We ran HSE06 on r²SCAN geometries on an In atom (bonded to 6 O; 3.49 Å from the defect) at interstitial H (charge +1; as a hydroxyl; nearest metals In at 2.3 Å, Ga at 2.6 Å, In at 2.6 Å, In at 2.7 Å and Ga at 2.9 Å) in amorphous InGaZnO_x (In/Ga/Zn molar ratio 2/2/1) (remark: such values missed their lab check, which had only other elements; a learned potential made the glass) and found that its C_Q(¹¹⁵In) is 144 MHz.

We ran LAK on r²SCAN geometries on an In atom (bonded to 5 O at 2.03 to 2.32 Å) in amorphous InZnO_x (In/Zn = 1/2) (quenched sample no. 1, free of defects) (remark: such values missed their lab check, which had only other elements; a learned potential made the glass; the sign means little, as η is near 1) and found that its C_Q(¹¹⁵In) is -307 MHz.

When an In atom (with a share of the trapped electrons; neighbours O at 2.19, 2.21, 2.31 and 2.31 Å; nearest metal In at 2.83 Å; 3.45 Å from the defect) at interstitial H (charge -1; as a hydroxyl; nearest metals Ga at 2.5 Å, In at 2.7 Å, Zn at 3.0 Å, In at 3.4 Å and In at 3.5 Å) in InGaZnO4 (amorphous, quench rate = 270 K/ps) is calculated with r²SCAN (remark: such values missed their lab check, which had only other elements; a learned potential made the glass; it may ionize in a larger cell; metals trap two of the electrons, and in HSE06 such forms are almost never as stable as charge +1; the sign means little, as η is near 1), the C_Q(¹¹⁵In) is -189 MHz and the asymmetry η_Q of the quadrupole coupling tensor is 0.93.

When an In atom (bonded to 5 O at 2.06 to 2.24 Å) in amorphous InGaZnO_x (In/Ga/Zn molar ratio 3/1/2) (quenched sample no. 3, free of defects) is calculated with LAK on r²SCAN geometries (remark: such values missed their lab check, which had only other elements; a learned potential made the glass), the C_Q(¹¹⁵In) is 267 MHz.

When an In atom (bonded to 5 O; 3.65 Å from the defect) at an O vacancy holding one H (charge -1; as H on metal; the missing O was bonded to 1 In, 1 Ga and 2 Zn; nearest metals Ga at 1.5 Å, In at 1.9 Å, Zn at 2.2 Å, In at 3.0 Å and In at 3.6 Å) in amorphous InGaZnO_x (In/Ga/Zn molar ratio 2/1/2) is calculated with HSE06 on r²SCAN geometries (remark: such values missed their lab check, which had only other elements; a learned potential made the glass; metals trap two of the electrons, and in HSE06 such forms are almost never as stable as charge +1), the C_Q(¹¹⁵In) is 272 MHz.

We ran HSE06 on r²SCAN geometries on an In atom (bonded to 5 O; 3.63 Å from the defect) at an O vacancy holding one H (charge +1; as H on metal; the missing O was bonded to 3 In; nearest metals In at 2.1 Å, In at 2.2 Å, In at 2.3 Å, In at 3.5 Å and In at 3.8 Å) in amorphous In-Ga-Zn oxide (In:Ga:Zn = 10:1:1) (remark: such values missed their lab check, which had only other elements; a learned potential made the glass) and found that its C_Q(¹¹⁵In) is -153 MHz.

When an In atom (bonded to 6 O; 3.66 Å from the defect) at an O vacancy holding one H (charge +1; as H on metal; the missing O was bonded to 2 In and 1 Ga; nearest metals Ga at 1.9 Å, In at 2.2 Å, In at 2.4 Å, Ga at 3.0 Å and Ga at 3.4 Å) in amorphous InGaO_x (In/Ga = 1/2) is calculated with HSE06 on r²SCAN geometries (remark: such values missed their lab check, which had only other elements; a learned potential made the glass; the sign means little, as η is near 1), the C_Q(¹¹⁵In) is 142 MHz.

We ran r²SCAN on an In atom (bonded to 5 O and 1 H; to 6 O without the defect; 2.00 Å from the defect) at an O vacancy holding one H (charge -1; as H on metal; the missing O was bonded to 3 In and 1 Zn; nearest metals In at 1.7 Å, In at 2.3 Å, In at 2.5 Å, In at 2.5 Å and Zn at 3.5 Å) in amorphous InZnO_x (In/Zn = 1/1) (remark: such values missed their lab check, which had only other elements; a learned potential made the glass; it may ionize in a larger cell; metals trap two of the electrons, and in HSE06 such forms are almost never as stable as charge +1) and found that its C_Q(¹¹⁵In) is 124 MHz and its asymmetry η_Q of the quadrupole coupling tensor is 0.38.